RaAgSF [P4/nmm] / PBEsol / bulk modulus K 59 GPa
YAlCO [R-3m, No. 166] / MACE-MPA-0 (machine-learned potential) / bulk modulus K 156 GPa